Al$_2$MgTe$_4$ (C2, monoclinic) was studied in DFT (r2SCAN) (remark: doubtful), where its electron effective mass m* equals 0.60 m₀.
Within WC, Cu2HgSiS3Se (Cm) is found to have an electron effective mass m* of 0.10 m₀.
Within GLLB-SC, HgCd$_3$MgSeTe$_4$ (P1, triclinic) is found to have an electron effective mass m* of 0.10 m₀.
Within DFT (PBEsol), Ga$_3$Al$_2$P$_5$ (Imm2, orthorhombic) (remark: doubtful) is found to have an electron effective mass m* of 0.35 m₀.
BiI2Br (P1) was studied in r²SCAN+D3(BJ), where its electron effective mass m* equals 0.66 m₀.
KSnBr$_3$ (potassium tin tribromide) (Cmcm, orthorhombic) was studied in DFT-LDA, where its electron effective mass m* equals 0.40 m₀.
Within DFT (PBEsol), LiAgUF8 (I-4m2) (remark: doubtful) is found to have an electron effective mass m* of 5.69 m₀.
Within r²SCAN-L, Ti$_2$HfMg$_3$N$_6$ (C2/m, monoclinic) (remark: doubtful) is found to have an electron effective mass m* of 0.46 m₀.
Within DFT (r2SCAN), AlScGa$_4$Y$_2$N$_8$ (Amm2, orthorhombic) is found to have an electron effective mass m* of 0.24 m₀.
Within DFT (r2SCAN), Cs5AuBr4 (I4/mmm) is found to have an electron effective mass m* of 0.52 m₀.
Within HISS, V$_2$ZnMg$_2$O$_8$ (C2/m, monoclinic) (remark: doubtful) is found to have an electron effective mass m* of 4.09 m₀.
BeTlBr3 (C2/m) was studied in hybrid DFT (HSE06), where its electron effective mass m* equals 0.53 m₀.
Within DFT (r2SCAN), Cs4Pd2TeSe3 (Pm) (remark: doubtful) is found to have an electron effective mass m* of 1.30 m₀.
GaMg$_2$PN$_4$ (Pmn2$_1$, orthorhombic) was studied in DFT (r2SCAN), where its electron effective mass m* equals 0.32 m₀.
Within rev-vdW-DF2, Si$_2$S$_3$ (R$\bar{3}$, rhombohedral) is found to have an electron effective mass m* of 0.60 m₀.
Within HLE16, YAl3N4 (Pm-3m) is found to have an electron effective mass m* of 0.21 m₀.